Computed values

ordered Ta₀.₅Nb₂.₅W₂ (space group P4/mmm, #123) by r2SCAN => mean atoms-in-molecules (AIM) basin volume for Ta 18.4 Å³, mean atoms-in-molecules (AIM) basin volume for Nb 14.8 Å³, mean atoms-in-molecules (AIM) basin volume for W 19.4 Å³
TlMnRuO6 (space group P312) by r2SCAN => mean atoms-in-molecules (AIM) basin volume for Tl 15.7 Å³, mean atoms-in-molecules (AIM) basin volume for Mn 6.6 Å³, mean atoms-in-molecules (AIM) basin volume for Ru 9.8 Å³, mean atoms-in-molecules (AIM) basin volume for O 12.0 Å³
Mn₃(P₂O₇)₂ (space group P1, #1) by r2SCAN+U => mean atoms-in-molecules (AIM) basin volume for Mn 9.9 Å³, mean atoms-in-molecules (AIM) basin volume for P 2.8 Å³, mean atoms-in-molecules (AIM) basin volume for O 15.6 Å³
Y₂CoRhZn (space group Imm2, #44) by r2SCAN => mean atoms-in-molecules (AIM) basin volume for Y 16.0 Å³, mean atoms-in-molecules (AIM) basin volume for Co 19.9 Å³, mean atoms-in-molecules (AIM) basin volume for Rh 25.3 Å³, mean atoms-in-molecules (AIM) basin volume for Zn 18.8 Å³
RbKLiAlF₆ (space group R-3m, #166) by r2SCAN => mean atoms-in-molecules (AIM) basin volume for Rb 21.8 Å³, mean atoms-in-molecules (AIM) basin volume for K 17.9 Å³, mean atoms-in-molecules (AIM) basin volume for Li 3.1 Å³, mean atoms-in-molecules (AIM) basin volume for Al 3.0 Å³, mean atoms-in-molecules (AIM) basin volume for F 13.9 Å³
MgTi2V (space group P4/mmm) by r2SCAN => mean atoms-in-molecules (AIM) basin volume for Mg 8.8 Å³, mean atoms-in-molecules (AIM) basin volume for Ti 19.2 Å³, mean atoms-in-molecules (AIM) basin volume for V 21.5 Å³
Ag₂CuF₄ (space group I4/mmm, #139) by r2SCAN+U => mean atoms-in-molecules (AIM) basin volume for Ag 19.5 Å³, mean atoms-in-molecules (AIM) basin volume for Cu 8.1 Å³, mean atoms-in-molecules (AIM) basin volume for F 12.4 Å³
cubic LaOF (space group F-43m, #216) by r2SCAN => mean atoms-in-molecules (AIM) basin volume for La 18.1 Å³, mean atoms-in-molecules (AIM) basin volume for O 16.6 Å³, mean atoms-in-molecules (AIM) basin volume for F 12.6 Å³